Simulation summary

Compound; System; Method; Remark; ΔE_elec of reaction [eV]; Reaction free energy ΔG(T = 200 °C, pi = 1 bar for each gas) [eV]; Reaction free energy ΔG(T = 300 °C, pi = 1 bar for each gas) [eV]; Reaction free energy ΔG(T = 400 °C, pi = 1 bar for each gas) [eV]
the reaction WO2Cl2(g) + 3/2 HCHO(g) → W(s) + 3/2 CO2(g) + 2 HCl(g) + 1/2 H2O(g); -; rev-vdW-DF2; this method missed its lab check, putting depositions too far uphill; 0.25; -0.56; -0.72; -0.87
reaction 5 Ti(N(CH3)2)2Cl2(g) + 19 SiH2Cl2(g) → Ti5Si3(s) + 16 SiHCl3(g) + 10 CH3NCH2(g) + 16 H2(g); -; r²SCAN+rVV10//rev-vdW-DF2; this method missed its lab check, putting depositions too far uphill; 17.17; 5.13; 3.09; 1.00
reaction 1/2 [CoCl2]2(g) + 1/2 Si2H6(g) → Co(s) + SiCl2(g) + 3/2 H2(g); -; r²SCAN+rVV10//rev-vdW-DF2; this method missed its lab check, putting depositions too far uphill; -0.17; -1.02; -1.17; -1.33
reaction Zr(N(CH3)2)3Cp(g) + 5/2 [AlCl3]2(g) + 15/2 H2(g) → ZrAl3(s) + 2 AlHCl2(g) + 3 CH3NCH2(g) + 5/2 C2H4(g) + 11 HCl(g); -; RPBE//rev-vdW-DF2; this method missed its lab check, putting depositions too far uphill; 16.18; 9.94; 8.71; 7.49
reaction Mo((CH3)3CN)2Cl2(g) + 3/2 CH3OH(g) → Mo(s) + 2 CH3C(CH3)NH(g) + 3/2 CO(g) + 2 CH4(g) + 2 HCl(g); -; r²SCAN+rVV10//rev-vdW-DF2; this method missed its lab check, putting depositions too far uphill; 3.51; -0.54; -1.27; -2.00
reaction 1/2 [RhCl(PF3)2]2(g) + 1/4 CH3OH(g) → Rh(s) + 2 PF3(g) + 1/4 CO(g) + HCl(g); -; optB88-vdW//rev-vdW-DF2; this method missed its lab check, putting depositions too far uphill; 1.50; -0.60; -0.98; -1.36
reaction Cu(dmap)2(g) + 3 AlH(CH3)2(g) → CuAl(s) + 2 Al(CH3)3(g) + 2 Hdmap(g) + 1/2 H2(g); Hdmap: 1-dimethylamino-2-propanol, dmap: 1-dimethylamino-2-propoxide; r²SCAN+rVV10//rev-vdW-DF2; this method missed its lab check, putting depositions too far uphill; -3.35; -3.40; -3.46; -3.52
reaction Co(iPr-amd)2(g) + 2 SiH3CH3(g) → CoSi2(s) + 2 HiPr-amd(g) + C2H4(g) + 3 H2(g); HiPr-amd: N,N'-diisopropylacetamidine, iPr-amd: N,N'-diisopropylacetamidinate; rev-vdW-DF2; this method missed its lab check, putting depositions too far uphill; -1.81; -3.71; -4.08; -4.46
reaction Ir(hfac)(CO)2(g) + 10 H2O(g) → Ir(s) + 7 CO2(g) + 15/2 H2(g) + 6 HF(g); hfac: hexafluoroacetylacetonate; RPBE//rev-vdW-DF2; this method missed its lab check, putting depositions too far uphill; -1.45; -8.59; -9.74; -10.92
reaction HfCp2Cl2(g) + 0.7674 Si2H6(g) → HfSi(s) + 1.581 CpH(g) + 0.5349 SiCl2(g) + 1.047 C2H4(g) + 0.9302 HCl(g); -; optB88-vdW//rev-vdW-DF2; this method missed its lab check, putting depositions too far uphill; 3.50; 1.89; 1.54; 1.20
reaction Ru(EtCp)2(g) + Al(C2H5)3(g) → RuAl(s) + 11/6 EtCpH(g) + 7/2 C2H4(g) + 1/6 CH4(g); EtCpH: 1-ethylcyclopentadiene; rev-vdW-DF2; this method missed its lab check, putting depositions too far uphill; 1.48; -1.28; -1.81; -2.32
reaction Ni(Me-amd)2(g) + 3/5 Si2H6(g) → Ni(s) + 6/5 [CH3][N]1[SiH]2[N]([CH3])[C]12[CH3](g) + 4/5 C2H6(g) + 8/5 CH2NH(g); Me-amd: N,N'-dimethylacetamidinate; rev-vdW-DF2; this method missed its lab check, putting depositions too far uphill; 0.36; -1.14; -1.46; -1.76
reaction 2 Ni(CO)4(g) + 3/2 [Al(CH3)3]2(g) → Ni2Al3(s) + 9/2 C2H6(g) + 8 CO(g); -; RPBE//rev-vdW-DF2; this method missed its lab check, putting depositions too far uphill; 0.40; -4.93; -6.01; -7.05
reaction Pt(CH3)2(cod)(g) + 10 (CH3)2NNH2(g) → Pt(s) + 10 CH3NCH2(g) + 10 HCN(g) + 19 H2(g); cod: 1,5-cyclooctadiene; optB88-vdW//rev-vdW-DF2; this method missed its lab check, putting depositions too far uphill; 17.81; -6.82; -10.85; -14.93
reaction Ti(N(CH3)2)3Cp(g) + 2 SiH4(g) → TiSi2(s) + CpH(g) + 3 CH3NCH2(g) + 5 H2(g); -; optB88-vdW//rev-vdW-DF2; this method missed its lab check, putting depositions too far uphill; 4.38; -0.06; -0.86; -1.67
reaction Co(Me-amd)2(g) → Co(s) + 7/2 C(s) + 2 N2(g) + 9/2 CH4(g); Me-amd: N,N'-dimethylacetamidinate; RPBE//rev-vdW-DF2; this method missed its lab check, putting depositions too far uphill; -4.54; -8.22; -8.89; -9.55
reaction Sc(Me-amd)3(g) + SiHCl3(g) → ScSi(s) + 4 C2H2(g) + 4 HCN(g) + 13/2 H2(g) + N2(g) + 3 HCl(g); Me-amd: N,N'-dimethylacetamidinate; RPBE//rev-vdW-DF2; this method missed its lab check, putting depositions too far uphill; 20.15; 6.72; 4.41; 2.09
reaction Cu(hfac)(cod)(g) + 2 Al(CH3)3(g) → CuAl2(s) + cod(g) + CHCCHCCF2(g) + 2 HCHO(g) + 4 CH3F(g) + 1/2 H2(g); cod: 1,5-cyclooctadiene, hfac: hexafluoroacetylacetonate; r²SCAN+rVV10//rev-vdW-DF2; this method missed its lab check, putting depositions too far uphill; 6.97; 2.96; 2.17; 1.41
the reaction MoOCl4(g) + 3 SiH3CH3(g) → MoSi2(s) + SiCl4(g) + CO(g) + 5 H2(g) + 2 CH4(g); -; r²SCAN+rVV10//rev-vdW-DF2; this method missed its lab check, putting depositions too far uphill; -2.18; -4.98; -5.49; -6.01
reaction 2 Co(acac)2(g) + 7 SiCl4(g) → Co2Si(s) + 6 SiCl2(g) + 6 C2H2(g) + 8 CO(g) + 16 HCl(g); acac: acetylacetonate; r²SCAN+rVV10//rev-vdW-DF2; this method missed its lab check, putting depositions too far uphill; 51.82; 28.42; 24.17; 19.93
reaction 11/8 Mo5Si3(s) + MoF6(g) → 21/8 Mo3Si(s) + 3/2 SiF4(g); -; rev-vdW-DF2; this method missed its lab check, putting depositions too far uphill; -5.05; -5.32; -5.37; -5.43
reaction 5 MoH2Cp2(g) + 3/2 Si2Cl6(g) + 29/2 H2(g) → Mo5Si3(s) + 5 CpH(g) + 25/2 C2H4(g) + 9 HCl(g); -; rev-vdW-DF2; this method missed its lab check, putting depositions too far uphill; 3.94; -0.73; -2.07; -3.33
reaction Ni(EtCp)2(g) + 2 SiH3CH3(g) → NiSi2(s) + 2 cyclo[C(CHCH3)CHCHCHCH](g) + 3 H2(g) + 2 CH4(g); -; optB88-vdW//rev-vdW-DF2; this method missed its lab check, putting depositions too far uphill; -0.23; -2.77; -3.24; -3.71
the reaction Ru(dmpd)2(g) + 7/6 O2(g) → Ru(s) + 11/6 Hdmpd(g) + 7/6 CO2(g); Hdmpd: 2,4-dimethyl-1,3-pentadiene, dmpd: 2,4-dimethylpentadienyl; r²SCAN+rVV10//rev-vdW-DF2; this method missed its lab check, putting depositions too far uphill; -5.49; -6.46; -6.67; -6.87
reaction 4 HfCpCl3(g) + 1/2 H2(g) + 2 SiH4(g) → HfSi2(s) + 3 HfCl4(g) + 17/2 C2H2(g) + 3 CH4(g); -; optB88-vdW//rev-vdW-DF2; this method missed its lab check, putting depositions too far uphill; 17.63; 11.16; 9.88; 8.59
the reaction Cu(hfac)2(g) + chd(g) → Cu(s) + 2 Hhfac(g) + C6H6(g); Hhfac: hexafluoroacetylacetone (enol), chd: 1,3-cyclohexadiene, hfac: hexafluoroacetylacetonate; rev-vdW-DF2; this method missed its lab check, putting depositions too far uphill; -1.24; -2.11; -2.28; -2.44
reaction 5 Ni2Al3(s) + Ni(Me-amd)2(g) → 11 NiAl(s) + 4 AlN(s) + 7/2 C(s) + 9/2 CH4(g); Me-amd: N,N'-dimethylacetamidinate; RPBE//rev-vdW-DF2; this method missed its lab check, putting depositions too far uphill; -13.15; -15.18; -15.52; -15.85
reaction TaH3Cp2(g) + Si2H6(g) → TaSi2(s) + 2 CpH(g) + 7/2 H2(g); -; r²SCAN+rVV10//rev-vdW-DF2; this method missed its lab check, putting depositions too far uphill; -0.54; -2.64; -3.06; -3.48
reaction Zr(N(CH3)2)4(g) + 2/3 Si3H8(g) → ZrSi2(s) + 4 CH3NCH2(g) + 14/3 H2(g); -; RPBE//rev-vdW-DF2; this method missed its lab check, putting depositions too far uphill; 3.62; -1.30; -2.17; -3.04